Calculated properties

At the r2SCAN level, Sr₂AlTaO₆ in P4/mmm, tetragonal (pressurized to 4 GPa) shows a relative volume change of -2.037 %.